TlAlF<sub>6</sub> (R-3) | optB86b-vdW | heat of formation -2.75 eV atom⁻¹
Ba<sub>2</sub>Sr<sub>2</sub>Cu<sub>13</sub> (P6/mmm) | DFT (PBE) | heat of formation -0.01 eV atom⁻¹
lutetium monosilicide (LuSi) (Cmcm) | DFT (PBE) | heat of formation -0.79 eV atom⁻¹
NaScO<sub>2</sub> (P6<sub>3</sub>/mmc) | DFT (r2SCAN) | heat of formation -3.10 eV atom⁻¹